Calculated properties

Crystal & System & Functional & Remark & Result \\
\hline
process SiOCl2(g) + e⁻ → SiCl2(g) + O⁺(g) + 2e⁻ & - & CCSD(T)//ωB97X-D3(BJ) & not checked against measurements & reaction threshold energy from thermochemistry at 0 K 18.96 eV \\
bare (110) face of molybdenum & reaction MoO2Cl2 → MoOCl2* + O* at a full inhibitor layer of methanethiol (bound by MeSH → CH3S* + ½ H2; 7.8 per nm²), simulation cell cross-section 1.54 nm² & r2SCAN+rVV10 & not checked against measurements; the top may be a constrained point on the way into the layer & TS energy relative to separated reactants -0.49 eV; increase in TS energy caused by the inhibitor, relative to the uninhibited surface, each at its best site 4.67 eV \\
4H-SiC & nitrogen-arsenic pair (N_C–As_Si), 4H polytype, charge +1, spin 1/2, on the hexagonal site of C and the quasi-cubic site of Si, about Cs symmetry, nucleus: C with 4 Si at 1.86 to 1.90 Å, 4.67 Å from the atom with the most spin, mean of 2 alike & HSE06 & - & isotropic ¹³C hyperfine coupling constant 14.3 MHz; dipolar ¹³C hyperfine coupling constant T (A∥ = a_iso + 2T) 1.05 MHz; Voronoi atomic spin population ρ 0.012 electrons; s-orbital spin population in the atom's PAW sphere 0.002 electrons; p-orbital spin population in the atom's PAW sphere 0.005 electrons \\
bare Ru(0001) & tetrakis(dimethylamido)hafnium adsorbed on a full inhibitor layer of 1,2,4-triazole (bound by triazole → C2H3N3*; 3.8 per nm²), 1.57 nm² cell & r2SCAN+rVV10 & not checked against measurements & adsorption energy for molecular (undissociated) adsorption, negative if favorable -0.94 eV \\
perovskite-structured SrTiO3 & (111) epilayer, in-plane strain 0%, space group P-1, pseudocubic a ≤ b ≤ c, monodomain, strain clamped, T = 0 K & LDA & the same calculation in r2SCAN+rVV10 missed its lab check; functionals disagree on whether it's polar; omits the quantum motion that keeps real SrTiO3 non-polar & out-of-plane ε_r between E = −1 and +1 MV/cm 262; induced OOP polarization at a bias field of 1 MV/cm 23.07 μC/cm2; out-of-plane energy storage density at 1 MV/cm 8.97 J/cm³ \\
BCl3 adsorbed on Si(111), with one H on each top Si atom & coverage 0.87 per nm², intact & HSE06-D3//r2SCAN+rVV10 & not checked against measurements & E_ad (negative values indicate attraction to the surface) -0.35 eV \\
W(CH3)6 on W(110) & - & rev-vdW-DF2 & - & minimum adsorbate–surface H–W distance 2.09 Å; r_max(W–C), adsorbate-internal bonds 2.20 Å \\
bare Ir(111) & surface Ir atom (bonded to 9 Ir, and to O of the adsorbate; 0.1 Å above the adsorbate-free surface's top heavy atom) beside reacted MoOCl4 (split into Cl3MoO (on Ir) and Cl (on Ir)), coverage 0.98 per nm² & r2SCAN+rVV10 & other products may be lower & min. Ir-Ir bond distance 2.63 Å; maximum Ir–Ir bond length 2.86 Å; length of the Ir-O bond to the adsorbed species 2.05 Å \\
polar orthorhombic (Pca21) Hf0.5Zr0.5O2 with Y on 6.25% of the cation sites and compensating vacancies on 1.56% of the O sites & (111) film at +1% biaxial strain, one quasi-random Hf15Zr15Y2O63 cell & r2SCAN+rVV10 & - & mean Bader charge on Y atoms 2.24 e; mean Bader charge on Hf atoms 2.73 e; mean Bader charge on Zr atoms 2.69 e; mean Bader charge on O atoms -1.36 e \\
fluorinated monoclinic HfO2(-111), with 18.3 F per nm² & band of the Hf-F stretch of F bonded to two Hf (mixed with the antisymmetric Hf-F stretch of F bonded to three Hf; skeletal bend at Hf bonded to five F and three O; 6 modes per cell), 1.3 nm² cell & rev-vdW-DF2 & such values missed their lab check in r2SCAN+rVV10; less sure, as it couples to atoms that were held & intensity-weighted mean harmonic frequency 534 cm-1 \\
amorphous InGaZnO4 with a low mass density of 4.75 g cm⁻³ & O atom (neighbours In at 2.08 Å (which has 4 O), In at 2.10 Å (5 O), In at 2.23 Å (5 O), In at 2.56 Å (6 O)), pristine structure from quench run 1, 1 eV line broadening, absolute energy scale set by the measured peak of ZnO & r2SCAN with a full core hole & such values missed their lab check; a learned potential made the glass & oxygen K-edge photoabsorption onset (defined by σ reaching 0.25 Mb) 531.49 eV; spectral centroid E_c of the oxygen K-edge absorption in the range 528 to 548 eV 538.33 eV; position of the 1st of 4 absorption peaks at the O K edge 532.7 eV; O K-edge absorption peak energy (2nd of 4 peaks) 538.6 eV; E_peak (O K-edge absorption, peak 3 of 4) 540.5 eV; 4th peak energy in O K-XANES (of 4 peaks) 546.1 eV \\
one Co atom on free-standing pristine monolayer h-BN & - & RPBE on r2SCAN+rVV10 geometries & not checked against measurements; assumes that the spin changes freely & through-plane migration barrier across the sheet from the landing site 4.53 eV \\
5-layer stack of WSe2 in AbA BcB AbA BaB CbC stacking & site letters run upward through the stack, cations lowercase and anions uppercase & HSE06 on r2SCAN+rVV10 geometries & not checked against measurements & mean electrostatic potential at the atomic positions in layer 2 referenced to that in layer 1 (bottom layer counted first) -35.9 mV; mean electrostatic potential at the atomic positions in layer 3 referenced to that in layer 2 (bottom layer counted first) 44.2 mV; mean electrostatic potential at the atomic positions in layer 4 referenced to that in layer 3 (bottom layer counted first) 0.9 mV; mean electrostatic potential at the atomic positions in layer 5 referenced to that in layer 4 (bottom layer counted first) 36.5 mV \\
the reaction Rh(acac)* + H* → Rh* + Hacac* on Rh(111) & Hacac: acetylacetone (enol), acac: acetylacetonate & RPBE//rev-vdW-DF2 & the saddle is only one stage's, and another may be higher; DFT didn't follow the whole path & activation barrier with respect to the separately adsorbed reactants 1.36 eV \\
a-SiO2 with a surface OH coverage of 4.1 per nm² & (cyclopentadienyl)tris(dimethylamido)hafnium adsorbed on a full inhibitor layer of trimethoxy(phenyl)silane (bound by SiPh(OMe)3 + H* → SiC8H11O2* + CH4O; 2.1 per nm²), simulation cell cross-section 1.45 nm² & transition-state theory on rev-vdW-DF2//r2SCAN+rVV10 & not checked against measurements; one patch of a glass that a learned potential made; the slab has a lower form; with estimated vibrations & log10(k_des/s⁻¹) for molecular desorption at 150 °C 12.3 \\
amorphous Si3N4 surface with 4.3 NH2 nm⁻² and 4.3 NH nm⁻² & reaction N-H* + MoO2(acac)2 → N-MoO2(acac)* + Hacac (MoO2(acac)2 = bis(acetylacetonato)dioxomolybdenum) at a full inhibitor layer of acetylacetone (enol) (bound by Hacac + NH2* → C5H7O2* + NH3; 3.4 per nm²), A = 1.16 nm², P = 10 Pa & transition-state theory on HSE06-D3(BJ)//r2SCAN+rVV10 & not checked against measurements; from a constrained structure, not a true saddle; its edge-sharing tetrahedra may be unusually reactive; one patch of a glass that a learned potential made; the slab has a lower form; with estimated vibrations & log10 of the probability of reaction per gas-surface collision at 250 °C -44.4 \\
Y_Hf substitutional defect in the TiN(001)/m-HfO2(010)/TiN(001) heterostructure & 2.8 Å from the outermost electrode plane at interface 1, site bonded to 7 O, 9.4×10¹³ cm⁻² & r²SCAN & one site in one model & number of electrons the electrode gains from the defect, from Bader analysis -0.41; distance from the Y atom to its nearest bonded neighbour, O 2.1 Å; charge state of the Y atom by Bader charge partitioning 2.24 e \\
acidic hydrolysis of [B(OH)2F-F]⁻ at the B-F bond by H3O⁺(aq) & 1 M etchant, +3 explicit H2O, dissociative route & ωB97M-V/SMD//B3LYP-D4 & this method missed its lab check & reactant complex (RC) electronic energy relative to infinitely separated reactants -65.9 kJ/mol; electronic energy of the first transition state relative to the separated reactants (B-F breaks and H transfer) -16.1 kJ/mol; electronic energy of the intermediate relative to the separated reactants (with the bond broken and nothing in its place) -34.8 kJ/mol; E_elec of the B–O bond-forming transition state TS2 relative to the sum of the isolated reactant energies -18.0 kJ/mol; E_elec(PC) rel. to isolated reactants -39.1 kJ/mol \\
isolated neutral Fe–Sb diatomic system & energies in the center-of-mass system, collision at zero impact parameter, lowest state found & scalar-relativistic ωB97M-V & not checked against measurements & r_min at 1 eV 1.955 Å; r_min at 3 eV 1.833 Å; r_min at 10 eV 1.624 Å; r_min at 30 eV 1.389 Å; r_min at 100 eV 1.109 Å; r_min at 300 eV 0.859 Å \\
aqueous cleavage of the Ge-H bond of GeH(GeH3)2-H (a cluster model of germanium) by HF with acetic acid & 3 extra explicit H2O, [preassociated etchant] = 1 M, direct route, no adduct & ωB97M-V/SMD//B3LYP-D4 & this method missed its lab check; the change with temperature is unreliable; ωB97M-V's barriers for Ge and SiGe are far above those from measured etch rates & maximum Gibbs energy rise from the reactants or any minimum to a later transition state at 80 °C 145.4 kJ/mol; log10 of the reaction rate per bond in 1/s from the Eyring equation at 80 °C with the preassociated etchant complex at 1 M -8.6 \\
CoSi2 & [11-2]-oriented open step edge on the (111) face, fluorite-type, no reconstruction, one-trilayer-high step from the (132) vicinal surface, 7.5 Å wide terraces with full Si-Co-Si termination, edge termination ranked third in stability by PBEsol at the midpoint of the chemical potential range, minimum coordination number 4 (on Co), Si-deficient by 1 atom per period with respect to the crystal and its terraces & r2SCAN+rVV10 on rescaled PBEsol geometries & this method missed its lab check & step formation energy per period at chemical potentials midway between the elemental limits 2232 meV; step line energy at the midpoint of the chemical potential range bounded by the pure elements 343.4 meV/Å; formation energy per step period at the chemical potential of elemental cobalt 1908 meV; formation energy per step period at the chemical potential of elemental silicon 2556 meV \\
gaseous TeMeBr⁺ & doublet, cation of: bromo(methyl)tellurium & ωB97X-D3(BJ) & - & Te–C distance 2.099 Å; Te–Br distance 2.384 Å; Br–Te–C valence angle 97 ° \\
wurtzite CoO(0001) with 5.7 bridging OH per nm² (a model of cobalt's native oxide) & tricarbonyl(2,3-dimethylbutadiene)ruthenium adsorbed, 1.40 nm² cell, gas at 10 Pa & transition-state theory on rev-vdW-DF2//r2SCAN+rVV10 & not checked against measurements; this method nearly closes the oxide's gap & log10(equilibrium coverage) of the molecularly adsorbed species at 250 °C, as a fraction of sites and with reactions neglected -9.9 \\
interstitial H in amorphous Sn-Zn-O with an Sn/Zn atomic ratio of 1/2 & q = -1, d(H–Sn) = 1.80 Å, d(H–Zn) = 2.20 Å, d_min(H···O) = 2.46 Å & r²SCAN & a learned potential made the glass; this method's wavenumbers just missed their lab check & harmonic ν_max of H 1564 cm-1; Bader atomic charge of H -0.43 e \\
amorphous In-Ga-Zn oxide (In:Ga:Zn = 5:1:3) & O atom (neighbours Ga at 1.86 Å (which has 4 O), Zn at 1.96 Å (4 O), In at 2.22 Å (6 O), In at 2.41 Å (6 O)), defect-free, quenched sample 4 & r2SCAN ΔSCF & not checked against measurements; a learned potential made the glass & O 1s core-level shift (CLS) from the mean O binding energy in the pristine film 0.14 eV \\
aqueous cleavage of the Si-H bond of Si(OH)-H on an edge of a ten-atom cage cut from silicon and capped with H, as on a (100) face (a cluster model of silicon) by OH⁻ & associative attack at 1 molar etchant, with 3 more water molecules included explicitly & LC-ωPBE-D3(BJ)/SMD//B3LYP-D4 & this method missed its lab check & ΔG_RC relative to isolated reactants (T = 25 °C) -12.8 kJ/mol; ΔG‡(TS1) vs. separated reactants (Si–O formation, 25 °C) 53.3 kJ/mol; free energy ΔG of the reaction intermediate referenced to infinitely separated reactants (adduct, 25 °C) 17.8 kJ/mol; ΔG(separated reactants → TS2) at 25 °C (2 H transfers with Si–H bond breaking) 48.2 kJ/mol; ΔG of the product complex vs. separated reactants (25 °C) -78.2 kJ/mol \\
the transition state in the aqueous cleavage of the Ge-H bond of Ge(GeH3)2(OH)-H (a cluster model of germanium) by HF & 3 further explicit waters, etchant at 1 mol/L, direct path with no adduct; at this point: Ge-F forms, Ge-H breaks and H transfer & B3LYP-D4/C-PCM & - & Ge–H distance to the leaving group 1.859 Å; imag. freq. (abs. value) 1005 cm-1; Ge···F distance for the bond being formed 1.943 Å; angle between the incoming and leaving groups at the reaction center 173 ° \\
amorphous In-Ga-Zn oxide (In:Ga:Zn = 4:2:3) & In atom (bonded to 6 O at 2.11 to 2.23 Å), defect-free, quenched sample 6 & LAK on r2SCAN geometries & such values missed their lab check, which had only other elements; a learned potential made the glass & C_Q (e²qQ/h) of ¹¹⁵In -110 MHz \\
the gas-phase dissociation Si(nPr)Cl3 → Si(nPr)Cl2 + Cl & - & r2SCAN-D4//ωB97X-D3(BJ) & not checked against measurements & dissociation energy at 0 K 4.68 eV \\
isolated neutral Cl–La diatomic system & energies in the center-of-mass system, collision at zero impact parameter, lowest state found & scalar-relativistic CCSD(T) & not checked against measurements & r_min at 1 eV 1.866 Å; r_min at 3 eV 1.803 Å; r_min at 10 eV 1.653 Å; r_min at 30 eV 1.436 Å; r_min at 100 eV 1.142 Å; r_min at 300 eV 0.854 Å \\
single S dopant replacing a host atom 2.1 Å under the Cu(111) surface & - & rev-vdW-DF2 & - & vertical position of S above the clean surface's outermost atoms -2.27 Å; off-center displacement of S 0.22 Å; r(S–nearest Cu) 2.43 Å; Bader net atomic charge Q(S) -0.62 e; greatest distance moved by a host atom 0.10 Å \\
(111) facet of NiSi, Ni/Si-terminated, with adsorbed SiH3 & cell cross-section 1.16 nm^2 & RPBE//rev-vdW-DF2 & not checked against measurements & average formation energy per adsorbate with respect to SiH4 and H2 gases, 0.9 adsorbates/nm² -0.53 eV; average formation energy per adsorbate with respect to SiH4 and H2 gases, 2.6 adsorbates/nm² -0.49 eV; average formation energy per adsorbate with respect to SiH4 and H2 gases, 3.5 adsorbates/nm² -0.37 eV; average formation energy per adsorbate with respect to SiH4 and H2 gases, 4.3 adsorbates/nm² -0.29 eV; average formation energy per adsorbate with respect to SiH4 and H2 gases, 5.2 adsorbates/nm² -0.19 eV; average formation energy per adsorbate with respect to SiH4 and H2 gases, 6.0 adsorbates/nm² -0.03 eV \\